Simulation summary

Zn at the Σ3 (112)[1-10] symmetric tilt grain boundary in fcc Ir, substituting for Ir 1.4 Å from the boundary plane, one solute atom per 0.72 nm²; r2SCAN (remark: this method missed its lab check); segregation energy from a substitutional site in bulk Ir (negative if bound): -0.07 eV
Ni at the Ir(111)/α-quartz SiO₂(0001) coincidence interface with O-terminated SiO₂, one solute per 0.83 nm² of interface, lattice-matched at 13:4 surface cells with a 13.9° twist, mismatch strain of -0.4% and -0.4% taken up by SiO₂; PBEsol (remark: not checked against measurements; an idealized interface, with no sites tried inside the SiO2; the partner has distorted; may depend strongly on the coverage); segregation energy from a substitutional site in bulk Ir (negative if bound) (most stable site): -0.88 eV
Co segregated to the coincidence interface between Ir(111) and Ti(0001), most open Ir lattice site, one substitutional solute per 1.02 nm² of interface, 16:13 surface-cell coincidence, 13.9° rotation between lattices, Ti strain 2.7% / 2.7%; r2SCAN (remark: not checked against measurements; an idealized interface, with no sites tried inside the Ti; the interface's composition is only metastable; a lower structure may exist); segregation energy from a substitutional site in bulk Ir (negative if bound): 0.39 eV
Mg at the Ir/α-Al₂O₃ coincidence phase boundary, (111) plane of Ir against the Al-terminated (0001) plane of α-Al₂O₃, one solute per 0.77 nm² of interface, lattice-matched at 3:1 surface cells with a 30° twist, mismatch strain of -1.1% and -1.1% taken up by Al₂O₃; r2SCAN (remark: not checked against measurements; an idealized interface, with no sites tried inside the Al2O3; the cell's two interfaces act on each other across the thin layer); segregation energy from a substitutional site in bulk Ir (negative if bound) (most stable site): -0.56 eV